{"formula": "WSTe", "sg": "Pm", "case": "freestanding sheet, number of layers: 2", "xc": "r²SCAN+D3(BJ)", "remark": "doubtful", "direction-averaged hole mass mh (harmonic mean) [m0]": 1.571}
{"formula": "Ba₃SrO₄", "sg": "Cmmm", "xc": "HSE06", "direction-averaged hole mass mh (harmonic mean) [m0]": 0.919, "Hill shear modulus [GPa]": 41.20, "VRH Young's modulus [GPa]": 105.2, "ν (Hill average)": 0.277, "polycrystalline P-wave velocity [km/s]": 4.795, "polycrystalline transverse sound velocity [km/s]": 2.664}